crystal & space group & method & bulk modulus B0 [GPa] \\
\hline
KThAsSe & R3m & DFT (r2SCAN) & 39 \\
Ca-Pd compound Ca₂Pd & P-62m & DFT (r2SCAN) & 40 \\
Hf2GeSiO8 & C2/m & DFT (r2SCAN) & 228 \\
YMo₄Ge₂ (yttrium molybdenum germanide) & Pnnm & DFT (PBEsol) & 176 \\
Zr-Ru-Al compound Zr₃Ru₄Al₁₂ & P6₃/mmc & DFT (r2SCAN) & 150 \\
Nb₂₀AlGdLi₂O₃₂ & P1 & DFT (r2SCAN) & 106 \\
CuLiSi₂B₁₂ & P-1 & DFT (r2SCAN) & 179 \\
L21 AlTaFe₂ & - & DFT (r2SCAN) & 239 \\
Ta₃W₈N₁₈ (tantalum tungsten nitride) & Amm2 & DFT (r2SCAN) & 286 \\
ordered Hg₀.₇₅Cd₀.₂₅Se & Pmn2₁ & r2SCAN+rVV10 & 52 \\
Pd₂VO₆ (palladium vanadium oxide) & P4₂/mnm & DFT (r2SCAN) & 234 \\
Sc2Nb3Si4 & Pnma & DFT (r2SCAN) & 155 \\